Simulation summary

- Si (elemental silicon), interstitial Al atom (Al_i), tetrahedral Td center with net charge +1: r2SCAN mean Al–Si distance over 4 neighbors of the defect Al atom in a 64-site cell with one k-point 2.473 Å, total spin magnetic moment 0 μB